Computed values

| Crystal | Space group | Method | Remark | Highest Γ-point phonon frequency [cm^-1] |
|---|---|---|---|---|
| GeHfO3 | Pm-3m | DFT-PBE | without LO-TO splitting | 603 |